First-principles data

amorphous InGaZnO₄ with a low mass density of 5.53 g cm⁻³, O atom (bonded to 1 In, 1 Ga and 2 Zn at 1.84 to 2.23 Å), non-defective cell, melt-quench realization 2 by r2SCAN meta-GGA (remark: such values missed their lab check; a learned potential made the glass) -> C_Q(¹⁷O) 1.95 MHz, asymmetry parameter of the nuclear quadrupole interaction 0.50
isolated Ti atom on substrate-free 1T-TiS₂ single layer with a cross-layer S vacancy pair on nearest-neighbour top and bottom sites by rev-vdW-DF2 on r²SCAN+rVV10 geometries (remark: the same calculation in r2SCAN+rVV10 missed its lab check; includes a lasting relaxation of the sheet; the empty opening is metastable) -> E_ads at the most favorable site, referenced to the isolated atom, positive for binding 5.68 eV, energy at the top of the pass-through barrier, relative to the atom far from the sheet -4.72 eV, energy at the most stable site relative to an adatom on the pristine sheet 0.25 eV, energy at the top of the pass-through path measured from the adatom state on the pristine monolayer 1.21 eV
oxidative attack of H₂O₂ on the Si–Ge bond of the SiH(OH)₂–GeH₃ cluster model of SiGe in water, with 3 more explicit water molecules and 1 mol dm⁻³ etchant, oxidation in more than one step, not the most favourable route found by ωB97M-V/SMD//B3LYP-D4 (remark: this method missed its lab check; ωB97M-V's barriers for Ge and SiGe are far above those from measured etch rates) -> overall free-energy barrier ΔG‡ (25 °C, largest climb from the reactants or any earlier minimum) 118.0 kJ mol⁻¹
ZnO(101̄0)-supported Rh_4 (clean surface, wurtzite phase), lowest-energy structure lying parallel to the surface by r²SCAN+rVV10 (remark: the flat form isn't level) -> minimum Rh-Rh interatomic distance in the cluster 2.33 Å, minimum distance to surface O atoms 2.10 Å, net atomic charge summed over the cluster, Bader method 0.30 e, cluster net spin magnetic moment from Hirshfeld analysis 3.9 μ_B, adhesion energy from a single-point free-cluster reference at the supported geometry (positive if bound) 5.55 eV
amorphous In-Ga-Zn-O (In:Ga:Zn = 3:1:2), O atom (bonded to 3 In and 1 Zn; 3.99 Å from the defect) at interstitial H (charge +1; as a hydroxyl; nearest metals Zn at 2.4 Å, In at 2.5 Å, Ga at 2.6 Å, Ga at 2.9 Å and In at 2.9 Å) by HSE06 on r²SCAN geometries (remark: such values missed their lab check; a learned potential made the glass; includes a lasting rearrangement of the glass) -> C_Q(¹⁷O) -1.81 MHz
Hf2Si in I4/mcm, 0.2 at.% excess Hf by r²SCAN + transition-state theory with r²SCAN vibrations (remark: this method missed its lab check on diffusion in compounds; a lower path may exist) -> Ea of Si net-transport diffusivity (not tracer) at 300 °C, ⊥ c 5.92 eV, log10[D_Si (cm² s⁻¹)] for net mass transport, not tracer diffusion, at 100 °C, ⊥ c -81.3, log10[D_Si (cm² s⁻¹)] for net mass transport, not tracer diffusion, at 300 °C, ⊥ c -53.4, log10[D_Si (cm² s⁻¹)] for net mass transport, not tracer diffusion, at 400 °C, ⊥ c -45.6, pre-exponential factor of the net-transport (non-tracer) diffusion coefficient of Si in the basal plane 0.05 cm²/s, activation volume for net-transport (non-tracer) diffusion of Si in the basal plane 0.77 atomic volumes
(112̄7) twin in WC-type TaN by r2SCAN meta-GGA (remark: not checked against measurements) -> separation energy per unit area with respect to the crystal's relaxed free surfaces 4.98 J/m2, work of cohesion of the perfect crystal across the grain-boundary planes 7.80 J/m2
CaF2 in Fm-3m, Na on Ca's site, in its lowest form at each charge by DD-r²SCAN (remark: the supercell may bias an open shell's anisotropy; not checked against measurements) -> lowest (most negative or least positive) strain derivative of the formation energy among defect orientations, (001) biaxial tension, q = 0 -67 meV/%, biaxial strain coefficient of the defect formation energy ((001) plane, tensile positive), highest value over all orientations, charge state 0 1 meV/%, lowest slope of formation energy vs. tensile strain among defect orientations, uniaxial stress along [110], charge 0 -23 meV/%, maximum ∂E_form/∂ε over orientations, uniaxial tension along [110] with lateral relaxation, charge state 0 0 meV/%
the reaction CO* → C* + O* on Ru(0001) precovered with 11.8 O per nm², 1.02 nm² cell by rev-vdW-DF2 (remark: not checked against measurements) -> energy change of the surface reaction, each species adsorbed on its own 2.24 eV
a Si dangling bond (backed by two Si and one O) with added H near the interface of HfO2/SiO2 on Si(001) (model 2), 0.6 Å into the Si from interface 1, the upper (001) face of Si against SiO2 by r2SCAN meta-GGA (remark: one site in one model; shallow levels aren't counted; a lower structure may be missing) -> charge state stable for all Fermi levels in the Si band gap 0.00 e
CH2CH adsorbed on Ni/Si-terminated NiSi(010) (axes b < a < c) by rev-vdW-DF2 (remark: this method missed its lab check) -> formation energy referenced to gas-phase CH₄ and H₂ 1.34 eV
gaseous dicobalt octacarbonyl (Co2(CO)8), O atom (bonded to C; O-C 1.16 Å; one of 2 alike), isolated molecule by PBEsol ΔSCF on r²SCAN+rVV10 geometries -> vacuum-referenced O 1s core-level binding energy calibrated against one experimental peak 538.86 eV, O 1s binding energy shift relative to O bonded to 2 H in gas-phase H₂O -1.04 eV
gaseous Ti(NMe2)2, name: bis(dimethylamido)titanium by ωB97M-V//ωB97X-D3(BJ) -> Ti 3d AO contribution to the ionized MO (vertical ionization) 50 %, Ti 4s AO contribution to the ionized MO (vertical ionization) 44 %, RMS radius of the vertically ionized orbital 1.7 Å
rock-salt TiC in Fm-3m, Cr on Ti's site by DFT (PBEsol) (remark: not checked against measurements) -> one third of the trace of the isotropic elastic dipole tensor, Tr(P)/3 (positive if the defect expands the lattice) -6.8 eV
CuAl2 in I4/mcm, Al vacancy by RPBE + dilute-defect thermodynamics (remark: not checked against measurements) -> effective energy of formation of the defect at low temperature, stoichiometric crystal 1.17 eV
CH₃C adlayer on Si-terminated NbSi₂(101̄2), A = 1.53 nm² by rev-vdW-DF2 (remark: not checked against measurements; the surface itself rearranges; lies above a mixture of thinner and denser layers in rev-vdW-DF2) -> average formation energy per adsorbed species at 5.2 per square nanometre, relative to CH₄ and H₂ in the gas phase 1.75 eV, average formation energy per adsorbed species at 9.1 per square nanometre, relative to CH₄ and H₂ in the gas phase 2.16 eV
gas-phase Rh(OAc)₂⁺ production via e⁻ + Rh(OAc)₃ → Rh(OAc)₂⁺ + OAc + 2e⁻ by ωB97M-V//ωB97X-D3(BJ) (remark: not checked against measurements; a ground state's spin is unsure) -> thermochemical onset at 0 K 11.67 eV
decomposition of *O₂ to 2 *O over PtSi(011) with Si termination (axis convention b < a < c) by harmonic transition-state theory on RPBE//rev-vdW-DF2 (remark: the surface itself rearranges; it probably has a faster way to split; no saddle, as the path falls straight to the products; a reactant or product has no intact minimum) -> log10(k_rev/s⁻¹) at 300 °C, per site at unit coverages -10.5
silicon (100) surface in the 2×1 reconstruction with one fluorine atom at each end of every dimer, etch step (*Si)2SiF2 + H2O(g) → (*Si)SiF2(OH) + *SiH (H2O breaking the Si-Si back bond; once the site has reacted with 1 F2), in-plane cell area of 1.18 nm² by HSE06-D3(BJ)//r²SCAN+rVV10 with a ωB97M-V cluster correction (remark: not checked against measurements) -> energy of adsorption before reaction (negative = favourable) -0.50 eV, product energy relative to the separated reactants -1.09 eV
gaseous [WH5]2 by PBE0-D3(BJ) -> minimum W-H distance from the central atom to a ligand 1.691 Å, longest W–H distance from central atom to ligand 2.144 Å, q_IAO of the central W 0.69 e, atoms-in-molecules (AIM) charge of the central W atom 1.55 e, M–M distance, where M is the central atom 2.404 Å
Heusler ScCu2Ga in Fm-3m, r2SCAN structure by r²SCAN + Boltzmann transport with a constant mean free path (remark: not checked against measurements) -> orbital contribution to the transverse MR ratio (3-axis avg., B·λ = 100 T·nm) 0.75 %, orbital contribution to the transverse MR ratio (3-axis avg., B·λ = 1000 T·nm) 40 %, longitudinal orbital magnetoresistance Δρ/ρ at Bℓ = 100 T nm, averaged over three axes 0.25 %, longitudinal orbital magnetoresistance Δρ/ρ at Bℓ = 1000 T nm, averaged over three axes 5.1 %
aqueous conversion of [Co(C6H5O7)(H2O)3]⁻ (octahedral, quartet, ligand bound by 1 alcohol OH and 2 carboxyl O, protonated at coordinated alcohol O) to [Co(C6H5O7)(H2O)2]⁻ (trigonal bipyramidal, quartet, ligand bound by 1 alcohol OH and 2 carboxyl O, protonated at coordinated alcohol O), balanced by liquid water; ligand, in any protonation state: citrate by PBE0-D3(BJ)/SMD//B3LYP-D4 with no outer waters (remark: not checked against measurements) -> ΔG⦵ at 25 °C 13.3 kJ mol⁻¹
sinoite (disilicon dinitride oxide), Sb replacing Si, charge 0, spin 1/2, about C1 symmetry, nucleus: Si with 1 O at 1.63 Å and 3 N at 1.69 to 1.72 Å, 3.07 Å from the atom with the most spin by PBEsol on HSE06 geometries -> Voronoi spin population of the atom 0.006 electrons
gas-phase PtBr₂⁺ production via e⁻ + PtBr₂(CO) → PtBr₂⁺ + CO + 2e⁻ by ωB97M-V//ωB97X-D3(BJ) (remark: not checked against measurements; a ground state's spin is unsure) -> thermochemical onset at 0 K 11.64 eV
a-HfO₂ slab with 6.7 surface OH per nm², reaction O-H* + MoCl5 → O-MoCl4* + HCl at a full inhibitor layer of acetylacetone (enol) (bound by Hacac + OH* → C5H7O2* + H2O; 3.3 per nm²), less one molecule per cell,, supercell area of 1.19 nm² by r²SCAN+rVV10 (remark: not checked against measurements; one patch of a glass that a learned potential made) -> energy of the transition state with respect to the separated reactants -0.24 eV, barrier height measured from the adsorbed state 0.58 eV, ETS(inhibited) − ETS(uninhibited), each at its best site 1.70 eV, reaction energy before product desorption, relative to the separated reactants -1.28 eV, overall energy change of reaction from isolated reactants to isolated products -1.16 eV
free pair of neutral magnesium and osmium atoms, lowest-lying state found, unrestricted orbitals by scalar-relativistic r²SCAN -> S² expectation value at an internuclear distance of 0.6 Å 0.00, S² expectation value at an internuclear distance of 0.7 Å 1.83, S² expectation value at an internuclear distance of 0.8 Å 1.72, S² expectation value at an internuclear distance of 0.9 Å 0.57, S² expectation value at an internuclear distance of 1 Å 0.00, S² expectation value at an internuclear distance of 1.1 Å 0.00
clean RuAl(110) slab, surface Ru atom (bonded to H, 6 Al and 4 Ru, and to 2 C of the adsorbate; 0.2 Å above the adsorbate-free surface's top heavy atom) beside reacted ZnEt2 (split into C2H5Zn (on Ru) and C2H5 (on Ru)), θ = 1.00 nm⁻² by PBEsol ΔSCF on r²SCAN+rVV10 geometries (remark: its lab check passed, but had no case like this; its calibration, in a metal, may not carry over; other products may be lower) -> BE(Ru 3d5/2) relative to the Fermi edge with single-line experimental calibration 279.14 eV
the aqueous cleavage of the Si-O bond of Si(OH)3-OB(OH)3⁻ (a cluster model of borosilicate glass) by HF, 3 further explicit waters, etchant at 1 mol/L, associative path by r²SCAN-D4/SMD//B3LYP-D4 (remark: this method missed its lab check) -> Gibbs free energy of the reactant complex relative to the separated reactants at 25 °C -10.7 kJ mol⁻¹, G(TS1) − G(separated reactants) for Si–F bond formation with H transfer at 25 °C 47.1 kJ mol⁻¹, Gibbs free energy change for forming the intermediate adduct from the separated reactants at 25 °C 6.0 kJ mol⁻¹, free energy of the second transition state (Si–O bond breaking) relative to the isolated reactants at 25 °C 11.6 kJ mol⁻¹, G(product complex) − G(separated reactants) at 25 °C -19.0 kJ mol⁻¹
amorphous Ga₂O₃ (a-Ga₂O₃), Ga atom (bonded to 5 O; 3.90 Å from the defect) at an O vacancy (charge 0; the missing O was bonded to 3 Ga; nearest metals Ga at 1.1 Å, Ga at 1.7 Å, Ga at 2.6 Å, Ga at 3.1 Å and Ga at 3.5 Å) by LAK on r²SCAN geometries (remark: such values missed their lab check; a learned potential made the glass) -> gallium-71 quadrupolar coupling C_Q 11.0 MHz
orthorhombic Ta₃N₅ (tantalum(V) nitride) in Cmcm, Mo interstitial defect by DD-RSH-CAM -> distance between Mo and its nearest neighbor N in the +6 charge state 1.92 Å, distance between Mo and its nearest neighbor N in the +5 charge state 2.11 Å, distance between Mo and its nearest neighbor N in the +4 charge state 2.16 Å, distance between Mo and its nearest neighbor N in the +2 charge state 2.20 Å, distance between Mo and its nearest neighbor N in the +1 charge state 2.14 Å, distance between Mo and its nearest neighbor N in the 0 charge state 2.14 Å
monoclinic zirconia, Re replacing Zr, total spin moment of 3 μB in the 0 charge state and 2 μB in the -1 charge state by HSE06 hybrid DFT -> configuration coordinate displacement ΔQ for the 0/-1 transition 1.31 amu^½ Å, largest atomic displacement between the 0 and -1 charge states 0.14 Å
bare Rh(111) surface, reaction Cu(acac)2 → Cu(acac)* + acac* (dissociative adsorption), surface supercell of 0.99 nm² by r²SCAN+rVV10 (remark: this method missed its lab check on barriers; a higher saddle may lie on the way; crowded by its periodic images; r2SCAN+rVV10's magnetism here may be an artefact; the saddle covers only a later part of the step) -> activation barrier from the start of the path 0.56 eV, ETS − E(separated reactants) -2.80 eV, Ea,rev 0.61 eV, energetic span δE, max(Ej − Ei) with state j after state i 0.56 eV